First-principles data

MoBe12 (I4/mmm), (111) surface by DFT-r2SCAN → surface energy per unit area 2.52 J/m^2
ordered Mg0.25Cd0.75Te (I-42m) by HSE06 with spin-orbit coupling → ΔEg (smallest vertical gap minus band gap, HSE06 with SOC) 0.00 eV, spin–orbit lowering of the HSE06 gap Eg 0.30 eV
ScVRu2 (P4/mmm) by DFT-r2SCAN → volume per atom 14.7 Å³ per atom
PaOI3 (C2/m) by r²SCAN+rVV10 → E_f -1.90 eV atom⁻¹
Sc2VO5 (P1) by r²SCAN+U → surface oxygen vacancy formation energy 3.63 eV
K2HfO3 (Pnma) by DFT-r2SCAN → volume per atom 17.6 Å³ per atom
BaLaHOF2 (P4mm) by r²SCAN+rVV10 → ρ_calc 5.20 g cm⁻³, E_coh per atom 5.53 eV atom⁻¹
AgCd2AlS4(101) surface (I-42m) by DFT-r2SCAN → ionization potential 6.02 eV
SrZrSiO5 (C2/c), no spin by DFT-r2SCAN → bulk modulus K 119 GPa
CrV3O9 (P6_3/mmc) by DFT-HSE06 → calculated smallest direct gap 3.37 eV
Sr8Mn7VSe8O48 (P312) by r²SCAN+U → bulk modulus K 117 GPa
SrCaTiGeO6 (R3) by DFT-r2SCAN → calculated bandgap 3.42 eV